Relaxed structures from a DFT study of Bi on Si's site at the 90° Shockley partial in Si (Fd-3m)

They can include metastable forms and reference structures, such as a clean host or a free molecule. Learned potentials proposed many of the starting structures, and made any amorphous part.

The defect in the dipole's cell (BiSi575, charge -1), relaxed in r2SCAN:
576
Lattice="18.8433 -18.9121 -0.0004 21.0148 18.9121 -0.0003 0 0 15.3992" pbc="T T T"
Si 16.462 -12.993 0.04
Si 23.089 -12.988 0.041
Si 18.676 -12.204 0.034
Si 25.26 -12.153 0.035
Si 11.946 -9.819 0.03
Si 7.474 -6.649 0.049
Si 9.707 -5.785 0.044
Si 30.719 6.034 0.034
Si 32.989 6.705 0.045
Si 26.252 9.062 0.001
Si 21.786 9.852 -0.002
Si 28.489 9.865 0.03
Si 15.17 12.172 0.035
Si 21.756 12.212 0.038
Si 17.347 12.996 0.041
Si 23.971 13 0.047
Si 21.018 -16.149 0.096
Si 16.573 -15.353 0.081
Si 9.697 -3.369 0.066
Si 31.788 -2.866 0.121
Si 5.07 -2.745 0.105
Si 35.38 2.748 0.099
Si 8.651 2.9 0.127
Bi 30.692 3.331 0.08
Si 4.349 3.571 0.097
Si 17.254 15.345 0.092
Si 23.875 15.36 0.089
Si 19.428 16.161 0.095
Si 37.968 -0.391 0.172
Si 2.492 0.405 0.185
Si 35.713 0.393 0.231
Si 4.746 -0.389 0.255
Si 31.326 -0.578 0.507
Si 9.094 0.622 0.53
Si 11.362 0.63 1.423
Si 29.067 -0.582 1.486
Si 15.741 -0.394 1.692
Si 24.652 0.398 1.718
Si 26.437 -3.576 1.815
Si 13.149 -3.471 1.822
Si 19.894 -3.543 1.831
Si 28.652 -2.875 1.798
Si 15.448 -2.74 1.819
Si 22.127 -2.738 1.824
Si 22.394 -0.389 1.771
Si 17.999 0.395 1.758
Si 18.279 2.744 1.819
Si 24.922 2.748 1.846
Si 11.778 2.912 1.782
Si 13.991 3.598 1.803
Si 20.513 3.551 1.834
Si 14.054 5.936 1.844
Si 15.298 -9.837 1.926
Si 21.95 -9.841 1.917
Si 28.523 -9.793 1.866
Si 17.529 -9.055 1.915
Si 24.146 -9.032 1.908
Si 30.739 -6.781 1.864
Si 17.559 -6.692 1.874
Si 24.166 -6.688 1.869
Si 13.087 -5.851 1.877
Si 19.79 -5.902 1.868
Si 26.373 -5.915 1.85
Si 27.2 3.488 1.878
Si 20.628 5.909 1.87
Si 27.328 5.868 1.883
Si 16.26 6.705 1.867
Si 22.859 6.702 1.881
Si 9.689 6.803 1.86
Si 16.283 9.048 1.907
Si 22.897 9.065 1.919
Si 11.906 9.815 1.867
Si 25.128 9.85 1.931
Si 18.48 9.853 1.918
Si 17.711 -16.144 2.017
Si 19.904 -15.348 2.012
Si 13.1 -13.012 1.984
Si 19.793 -12.993 1.966
Si 15.327 -12.209 1.96
Si 21.989 -12.195 1.96
Si 10.815 -9.019 1.959
Si 10.829 -6.615 1.959
Si 32.918 -5.973 1.965
Si 6.318 -5.881 1.98
Si 32.862 -3.641 2.035
Si 6.247 -3.51 2.017
Si 35.005 -2.776 2.029
Si 8.468 -2.647 2.027
Si 5.445 2.772 2.033
Si 34.254 3.531 2.038
Si 7.572 3.665 2.038
Si 7.511 5.996 1.966
Si 29.578 6.669 1.988
Si 29.601 9.064 1.969
Si 18.445 12.206 1.962
Si 25.107 12.22 1.967
Si 20.642 13.003 1.969
Si 20.54 15.359 2.014
Si 22.737 16.153 2.021
Si 1.423 -0.398 2.103
Si 39.031 0.409 2.097
Si 34.665 -0.434 2.178
Si 5.813 0.425 2.205
Si 32.123 2.565 2.251
Si 8.091 -0.309 2.388
Si 32.384 0.237 2.402
Si 12.375 -0.303 3.419
Si 28.018 0.312 3.457
Si 25.728 -0.393 3.625
Si 14.666 0.406 3.592
Si 29.646 -3.744 3.744
Si 25.419 -2.737 3.732
Si 12.025 -2.645 3.739
Si 19.071 -0.4 3.691
Si 21.32 0.408 3.7
Si 14.996 2.75 3.72
Si 17.216 3.54 3.747
Si 10.776 3.761 3.732
Si 18.642 -9.841 3.845
Si 25.228 -9.821 3.837
Si 14.17 -9.049 3.847
Si 20.856 -9.047 3.837
Si 27.424 -9.046 3.794
Si 14.198 -6.668 3.806
Si 20.885 -6.689 3.797
Si 27.425 -6.727 3.778
Si 29.643 -6.048 3.778
Si 16.451 -5.902 3.794
Si 23.097 -5.885 3.79
Si 16.549 -3.54 3.75
Si 23.199 -3.529 3.752
Si 18.808 -2.751 3.751
Si 28.386 2.65 3.755
Si 21.583 2.757 3.763
Si 23.836 3.548 3.773
Si 17.323 5.896 3.787
Si 23.963 5.911 3.801
Si 10.782 6.066 3.773
Si 13 6.744 3.772
Si 19.538 6.699 3.8
Si 26.218 6.678 3.816
Si 13.003 9.064 3.793
Si 19.572 9.057 3.839
Si 15.2 9.838 3.836
Si 21.786 9.852 3.849
Si 21.017 -16.15 3.947
Si 16.591 -15.348 3.943
Si 16.465 -12.989 3.893
Si 23.088 -12.989 3.891
Si 18.678 -12.2 3.885
Si 25.259 -12.155 3.885
Si 11.931 -9.848 3.881
Si 7.473 -6.642 3.904
Si 9.706 -5.784 3.896
Si 9.697 -3.369 3.916
Si 4.348 3.571 3.947
Si 30.724 5.792 3.896
Si 32.954 6.665 3.902
Si 26.251 9.06 3.853
Si 28.486 9.876 3.891
Si 15.17 12.172 3.884
Si 21.755 12.212 3.889
Si 17.346 12.997 3.894
Si 23.971 13 3.897
Si 17.251 15.347 3.95
Si 23.875 15.359 3.939
Si 19.426 16.161 3.947
Si 31.778 -2.896 3.981
Si 5.07 -2.745 3.955
Si 37.963 -0.393 4.029
Si 2.492 0.405 4.035
Si 35.403 2.757 3.972
Si 8.652 2.9 3.975
Si 30.725 3.373 3.958
Si 4.747 -0.389 4.104
Si 35.708 0.396 4.089
Si 31.311 -0.624 4.371
Si 9.094 0.622 4.379
Si 29.048 -0.609 5.312
Si 11.361 0.63 5.272
Si 15.739 -0.397 5.543
Si 28.641 -2.893 5.644
Si 22.399 -0.381 5.619
Si 17.998 0.394 5.609
Si 24.654 0.405 5.568
Si 11.776 2.912 5.632
Si 28.523 -9.794 5.716
Si 30.739 -6.782 5.714
Si 17.559 -6.692 5.724
Si 24.164 -6.692 5.719
Si 13.084 -5.855 5.727
Si 19.792 -5.899 5.717
Si 26.368 -5.922 5.699
Si 26.429 -3.585 5.664
Si 13.147 -3.474 5.672
Si 19.897 -3.54 5.68
Si 15.446 -2.742 5.669
Si 22.132 -2.733 5.673
Si 18.275 2.744 5.672
Si 24.959 2.748 5.681
Si 27.264 3.48 5.684
Si 13.989 3.598 5.652
Si 20.506 3.55 5.689
Si 14.053 5.937 5.693
Si 20.627 5.909 5.721
Si 27.335 5.86 5.732
Si 16.259 6.705 5.716
Si 22.861 6.702 5.731
Si 9.69 6.803 5.71
Si 11.906 9.814 5.717
Si 13.097 -13.021 5.829
Si 19.794 -12.992 5.816
Si 15.323 -12.211 5.811
Si 21.989 -12.196 5.81
Si 15.297 -9.84 5.775
Si 21.95 -9.842 5.767
Si 17.528 -9.055 5.765
Si 10.813 -9.026 5.807
Si 24.145 -9.034 5.758
Si 10.827 -6.621 5.808
Si 32.921 -5.982 5.817
Si 6.317 -5.878 5.833
Si 7.512 5.996 5.816
Si 29.593 6.626 5.807
Si 16.282 9.048 5.756
Si 29.608 9.033 5.806
Si 22.897 9.064 5.77
Si 25.128 9.849 5.782
Si 18.479 9.853 5.768
Si 18.444 12.206 5.813
Si 25.107 12.22 5.817
Si 20.641 13.004 5.819
Si 17.719 -16.143 5.874
Si 19.91 -15.347 5.867
Si 32.863 -3.654 5.889
Si 6.247 -3.508 5.869
Si 34.992 -2.758 5.878
Si 8.468 -2.646 5.877
Si 39.034 0.409 5.947
Si 31.966 2.65 5.893
Si 5.448 2.772 5.881
Si 34.187 3.519 5.864
Si 7.574 3.665 5.887
Si 20.539 15.36 5.865
Si 22.737 16.153 5.871
Si 1.425 -0.399 5.953
Si 34.629 -0.409 6.032
Si 5.814 0.425 6.054
Si 8.092 -0.308 6.238
Si 32.342 0.308 6.219
Si 12.372 -0.304 7.268
Si 28.031 0.307 7.305
Si 14.663 0.406 7.441
Si 19.073 -0.401 7.542
Si 25.74 -0.389 7.467
Si 21.325 0.409 7.548
Si 27.426 -9.044 7.644
Si 20.885 -6.688 7.647
Si 27.427 -6.724 7.628
Si 29.645 -6.043 7.628
Si 16.451 -5.903 7.644
Si 23.099 -5.883 7.639
Si 29.65 -3.738 7.593
Si 16.549 -3.541 7.6
Si 23.2 -3.526 7.601
Si 18.809 -2.751 7.601
Si 25.422 -2.736 7.581
Si 12.024 -2.646 7.588
Si 28.388 2.649 7.601
Si 14.99 2.75 7.57
Si 21.601 2.76 7.605
Si 17.209 3.541 7.596
Si 23.862 3.548 7.61
Si 10.776 3.761 7.583
Si 17.322 5.897 7.636
Si 10.782 6.066 7.623
Si 13 6.743 7.623
Si 19.536 6.7 7.649
Si 13.003 9.063 7.643
Si 16.463 -12.991 7.741
Si 23.09 -12.988 7.741
Si 18.677 -12.201 7.734
Si 25.261 -12.153 7.735
Si 11.929 -9.853 7.729
Si 18.641 -9.841 7.694
Si 25.23 -9.82 7.687
Si 14.169 -9.051 7.696
Si 20.855 -9.046 7.686
Si 7.475 -6.654 7.748
Si 14.198 -6.669 7.655
Si 9.706 -5.787 7.744
Si 30.718 5.791 7.741
Si 23.968 5.91 7.651
Si 26.224 6.676 7.663
Si 32.949 6.66 7.746
Si 19.57 9.057 7.688
Si 26.255 9.056 7.701
Si 15.202 9.834 7.687
Si 21.784 9.853 7.698
Si 28.494 9.858 7.73
Si 15.172 12.167 7.736
Si 21.755 12.213 7.737
Si 17.344 13.003 7.741
Si 23.97 13 7.746
Si 21.028 -16.149 7.795
Si 16.567 -15.35 7.782
Si 9.697 -3.371 7.765
Si 31.781 -2.881 7.823
Si 5.069 -2.742 7.804
Si 35.369 2.758 7.799
Si 8.651 2.9 7.826
Si 30.724 3.374 7.765
Si 4.356 3.572 7.796
Si 17.246 15.355 7.794
Si 23.875 15.36 7.788
Si 19.423 16.163 7.795
Si 37.959 -0.39 7.874
Si 2.495 0.406 7.883
Si 35.702 0.401 7.933
Si 4.748 -0.387 7.954
Si 31.333 -0.601 8.217
Si 9.094 0.622 8.229
Si 11.361 0.631 9.123
Si 29.068 -0.602 9.163
Si 15.738 -0.395 9.391
Si 24.665 0.403 9.413
Si 26.372 -5.917 9.548
Si 26.435 -3.578 9.513
Si 13.148 -3.474 9.521
Si 19.897 -3.542 9.529
Si 28.649 -2.888 9.496
Si 15.447 -2.741 9.518
Si 22.132 -2.735 9.523
Si 22.403 -0.386 9.467
Si 17.996 0.395 9.456
Si 18.273 2.744 9.515
Si 24.965 2.749 9.527
Si 11.776 2.913 9.483
Si 27.268 3.48 9.532
Si 13.989 3.598 9.504
Si 20.506 3.551 9.526
Si 14.053 5.937 9.544
Si 15.296 -9.841 9.625
Si 21.951 -9.841 9.616
Si 28.523 -9.794 9.566
Si 17.527 -9.055 9.614
Si 24.146 -9.032 9.607
Si 30.739 -6.781 9.564
Si 17.559 -6.693 9.573
Si 24.167 -6.688 9.568
Si 13.085 -5.854 9.575
Si 19.791 -5.901 9.567
Si 20.627 5.909 9.568
Si 27.338 5.86 9.584
Si 16.259 6.705 9.567
Si 22.859 6.703 9.577
Si 9.69 6.802 9.56
Si 16.282 9.048 9.608
Si 22.896 9.066 9.617
Si 11.906 9.814 9.567
Si 25.128 9.85 9.627
Si 18.478 9.854 9.617
Si 17.72 -16.142 9.706
Si 19.911 -15.346 9.707
Si 13.097 -13.021 9.673
Si 19.795 -12.991 9.664
Si 15.323 -12.211 9.659
Si 21.991 -12.195 9.659
Si 10.814 -9.025 9.654
Si 10.828 -6.62 9.657
Si 32.92 -5.979 9.664
Si 6.317 -5.878 9.675
Si 32.861 -3.65 9.732
Si 6.247 -3.507 9.714
Si 34.992 -2.756 9.729
Si 8.469 -2.646 9.726
Si 31.965 2.648 9.703
Si 5.448 2.772 9.733
Si 34.187 3.519 9.711
Si 7.574 3.665 9.739
Si 7.512 5.996 9.666
Si 29.597 6.628 9.655
Si 29.61 9.035 9.654
Si 18.444 12.207 9.659
Si 25.107 12.22 9.665
Si 20.642 13.004 9.668
Si 20.54 15.36 9.711
Si 22.737 16.153 9.719
Si 1.425 -0.398 9.799
Si 39.035 0.411 9.791
Si 34.637 -0.406 9.881
Si 5.814 0.426 9.904
Si 8.092 -0.308 10.088
Si 32.355 0.316 10.076
Si 12.374 -0.303 11.118
Si 28.038 0.304 11.153
Si 25.741 -0.395 11.317
Si 14.666 0.406 11.291
Si 29.647 -3.744 11.444
Si 16.549 -3.539 11.449
Si 18.808 -2.751 11.449
Si 25.422 -2.738 11.431
Si 12.025 -2.644 11.438
Si 19.071 -0.399 11.387
Si 21.32 0.408 11.393
Si 28.391 2.648 11.448
Si 14.995 2.75 11.419
Si 21.583 2.758 11.446
Si 17.216 3.54 11.446
Si 23.836 3.55 11.44
Si 10.776 3.762 11.434
Si 18.643 -9.84 11.543
Si 25.228 -9.821 11.537
Si 14.171 -9.048 11.545
Si 20.856 -9.046 11.535
Si 27.424 -9.046 11.493
Si 14.198 -6.668 11.505
Si 20.885 -6.688 11.496
Si 27.425 -6.727 11.477
Si 29.644 -6.048 11.478
Si 16.452 -5.902 11.493
Si 23.098 -5.884 11.488
Si 23.2 -3.528 11.451
Si 17.323 5.896 11.487
Si 23.963 5.913 11.496
Si 10.782 6.067 11.473
Si 13 6.745 11.473
Si 19.538 6.7 11.497
Si 26.219 6.68 11.507
Si 13.003 9.065 11.494
Si 19.572 9.057 11.537
Si 26.252 9.061 11.548
Si 15.201 9.838 11.537
Si 21.786 9.853 11.547
Si 21.018 -16.15 11.644
Si 16.59 -15.347 11.62
Si 16.467 -12.988 11.588
Si 23.088 -12.989 11.591
Si 18.68 -12.2 11.583
Si 25.26 -12.155 11.585
Si 11.932 -9.847 11.577
Si 7.473 -6.641 11.593
Si 9.706 -5.783 11.592
Si 9.697 -3.368 11.615
Si 35.402 2.759 11.629
Si 30.73 3.375 11.572
Si 4.349 3.571 11.646
Si 30.724 5.793 11.589
Si 32.955 6.665 11.591
Si 28.487 9.878 11.567
Si 15.171 12.172 11.585
Si 21.756 12.212 11.587
Si 17.346 12.999 11.589
Si 23.971 13 11.595
Si 17.252 15.35 11.639
Si 23.875 15.36 11.637
Si 19.427 16.161 11.643
Si 31.779 -2.892 11.668
Si 5.071 -2.745 11.654
Si 37.968 -0.392 11.72
Si 2.493 0.405 11.732
Si 8.652 2.901 11.677
Si 4.747 -0.389 11.803
Si 35.718 0.403 11.778
Si 31.326 -0.614 12.051
Si 9.095 0.622 12.079
Si 29.062 -0.61 13.018
Si 11.361 0.63 12.973
Si 15.74 -0.396 13.241
Si 28.644 -2.893 13.346
Si 22.395 -0.383 13.313
Si 18 0.395 13.307
Si 24.651 0.4 13.257
Si 11.778 2.912 13.333
Si 27.199 3.489 13.332
Si 28.523 -9.792 13.417
Si 30.739 -6.778 13.416
Si 17.56 -6.69 13.423
Si 24.164 -6.692 13.418
Si 13.086 -5.852 13.425
Si 19.792 -5.899 13.416
Si 26.369 -5.922 13.399
Si 26.43 -3.585 13.363
Si 13.148 -3.472 13.371
Si 19.896 -3.54 13.378
Si 15.447 -2.741 13.368
Si 22.129 -2.734 13.37
Si 32.113 2.567 13.368
Si 18.28 2.744 13.367
Si 24.919 2.749 13.359
Si 13.991 3.598 13.352
Si 20.512 3.551 13.381
Si 14.054 5.937 13.393
Si 20.628 5.909 13.419
Si 27.326 5.868 13.431
Si 16.26 6.705 13.416
Si 22.86 6.702 13.427
Si 9.689 6.804 13.41
Si 11.906 9.817 13.418
Si 13.103 -13.012 13.519
Si 19.793 -12.993 13.515
Si 15.33 -12.207 13.508
Si 21.988 -12.197 13.509
Si 15.3 -9.835 13.473
Si 21.949 -9.843 13.466
Si 17.53 -9.053 13.463
Si 10.816 -9.019 13.502
Si 24.144 -9.035 13.457
Si 10.829 -6.616 13.505
Si 32.919 -5.973 13.515
Si 6.319 -5.881 13.528
Si 34.25 3.532 13.541
Si 7.512 5.997 13.516
Si 29.574 6.674 13.468
Si 16.282 9.049 13.457
Si 22.897 9.065 13.467
Si 29.599 9.066 13.491
Si 18.48 9.853 13.466
Si 25.128 9.85 13.478
Si 18.445 12.206 13.509
Si 25.107 12.221 13.515
Si 20.642 13.003 13.518
Si 17.711 -16.143 13.562
Si 19.904 -15.348 13.561
Si 32.863 -3.643 13.584
Si 6.247 -3.51 13.567
Si 35.003 -2.769 13.574
Si 8.468 -2.646 13.576
Si 1.426 -0.398 13.65
Si 39.036 0.41 13.642
Si 5.445 2.772 13.582
Si 7.572 3.665 13.588
Si 20.541 15.359 13.562
Si 22.738 16.153 13.57
Si 34.664 -0.423 13.72
Si 5.812 0.425 13.754
Si 8.091 -0.308 13.938
Si 32.39 0.271 13.896
Si 12.374 -0.303 14.967
Si 27.972 0.233 15.01
Si 14.666 0.407 15.141
Si 19.075 -0.4 15.24
Si 25.696 -0.425 15.165
Si 21.327 0.409 15.246
Si 27.426 -9.041 15.344
Si 20.879 -6.694 15.346
Si 27.429 -6.72 15.328
Si 29.647 -6.035 15.33
Si 16.457 -5.896 15.343
Si 23.091 -5.893 15.338
Si 29.656 -3.728 15.297
Si 16.552 -3.535 15.299
Si 23.184 -3.541 15.301
Si 25.402 -2.763 15.281
Si 18.81 -2.749 15.3
Si 12.025 -2.645 15.288
Si 28.061 2.559 15.295
Si 14.996 2.75 15.269
Si 21.596 2.761 15.304
Si 17.217 3.54 15.295
Si 23.852 3.551 15.308
Si 10.776 3.761 15.283
Si 17.324 5.896 15.336
Si 23.962 5.912 15.35
Si 10.782 6.066 15.323
Si 13.001 6.743 15.323
Si 19.538 6.699 15.348
Si 13.004 9.063 15.343
Si 18.639 -9.844 15.394
Si 25.23 -9.818 15.387
Si 20.852 -9.051 15.386
Si 14.185 -9.031 15.395
Si 14.205 -6.655 15.355
Si 26.216 6.681 15.361
Si 19.572 9.058 15.387
Si 15.201 9.838 15.386
